MACE-MPA-0 (machine-learned potential) predicts that Sb_Se in monoclinic Ag₂SeO₃ (P2₁/c) (1 in 8) (remark: doubtful: it relaxed to a cell whose proportions differ from the given one's by over 8%) has a ΔE_sub of -0.69 eV.
optPBE-vdW gives Lu substituting for La (next to 1 Sn and 5 Te) in La5SnTe4 (I4/m) (1 in 15) a ΔE_sub of 1.01 eV.
DFT-r2SCAN gives Y_La in trigonal Al₃CuPd₂La₃ (P31m) (1 in 9) (remark: doubtful: it includes the strain energy of another functional's geometry) a ΔE_sub of -0.16 eV.
DFT-PBEsol predicts that As substituting for In in Pd3In (Pm-3m) (1 in 8) has a ΔE_sub of 0.77 eV.
r2SCAN+SOC predicts that Ti_Nb (site 2 of 2) in orthorhombic WNb₂TaP₄ (Pmm2) (1 in 8) (remark: doubtful: it includes the strain energy of another functional's geometry) has a ΔE_sub of -0.38 eV.
vdW-DF-cx predicts that Au substituting for Cu in AgCuNiSn (Ama2) (1 in 8) (remark: doubtful: it includes the strain energy of another functional's geometry) has a ΔE_sub of 0.10 eV.
DFT-r2SCAN predicts that Sn_Ga in rhombohedral GaPtRh₂Sc₄ (R3̄m) (1 in 4) has a ΔE_sub of 0.37 eV.
r2SCAN+rVV10 predicts that Cd_In (next to 4 P) in monoclinic Ga₂In₂P₃As (Cm) (1 in 8) has a ΔE_sub of 1.02 eV.